First-principles data

* P at a Σ = 13 (31-40)[0001] symmetric tilt GB in hexagonal close-packed Ru, 1 solute atom per 0.83 nm²: r2SCAN (remark: not checked against measurements; the host has moments that may be an artifact) free-surface segregation energy from a substitutional site in bulk Ru (negative if bound) (solute at its most stable site on either fracture surface) -3.29 eV
* Al segregant at the N-terminated Ru(0001)/TiN(111) coincidence interface, Γ = 1/1.01 atoms/nm², 16:13 interface supercell, twisted by 13.9°, TiN lattice strained 0.3% and 0.3%: r2SCAN (remark: not checked against measurements; an idealized interface, with no sites tried inside the TiN) free-surface segregation energy from a substitutional site in bulk Ru (negative if bound) (solute on the Ru fracture surface) -1.00 eV
* tungsten segregated at the Ru(0001)∥Si-terminated 3C-SiC(111) coincidence interface, Γ = 1/0.76 atoms/nm², 4:3 interface supercell, twisted by 30°, SiC lattice strained 1.4% and 1.4%: r2SCAN (remark: not checked against measurements; an idealized interface, with no sites tried inside the SiC) free-surface segregation energy from a substitutional site in bulk Ru (negative if bound) (solute on the Ru fracture surface) -0.36 eV